First-principles data

Q: What does r2SCAN meta-GGA give for Ga8Si3GeO4 (C2, No. 5) (+3% biaxial strain in the (100) plane)?
A: The density of states within about 0.4 eV of the Fermi energy is 0.081 states/eV per atom, the energy relative to the unstrained structure is 15.88 meV per atom and the direction-averaged in-plane stress σ_ip (positive for tension) is 4.894 GPa.

Task: estimate the r2SCAN meta-GGA result for Au7Cu2In2 (Immm, No. 71) (+3% biaxial strain in the (001) plane).
Answer: density of states within about 0.4 eV of the Fermi energy 0.303 states/eV per atom and direction-averaged in-plane stress σ_ip (positive for tension) 2.734 GPa

Task: estimate the vdW-DF2 result for Nb2Zr2Se7Te (Pm).
Answer: density of states within about 0.4 eV of the Fermi energy 0.512 states/eV per atom

Q: What does DFT (PBEsol) give for SrMnNiSi2 (C2, No. 5)?
A: The density of states within about 0.4 eV of the Fermi energy is 0.640 states/eV per atom, the spin polarisation near the Fermi level is -13.74 % and the largest local magnetic moment (spin contribution) is 1.690 μ_B.

Task: estimate the MS0 result for Y2Ni6AlTl3 (C2/m, No. 12) (+3% biaxial strain in the (100) plane, other dimensions held).
Answer: density of states within about 0.4 eV of the Fermi energy 0.868 states/eV per atom

Q: What does LAK give for TiReS4 (P-3m1, No. 164)?
A: The density of states within about 0.4 eV of the Fermi energy is 0.458 states/eV per atom, the spin polarisation near the Fermi level is 37.06 % and the largest local magnetic moment (spin contribution) is 0.924 μ_B.

Q: What does rev-vdW-DF2 give for ZrCoSi (Pnma, No. 62) (+1.2% biaxial strain in the (010) plane)?
A: The density of states within about 0.4 eV of the Fermi energy is 0.720 states/eV per atom.

Task: estimate the DFT (PBEsol) result for FeNi7B4 (Cmm2) (+4.5% shear strain between [001] and [010]).
Answer: density of states within about 0.4 eV of the Fermi energy 0.703 states/eV per atom, spin polarisation near the Fermi level -10.79 %, largest local magnetic moment (spin contribution) 1.618 μ_B, energy relative to the unstrained structure 5.785 meV per atom and shear stress 4.813 GPa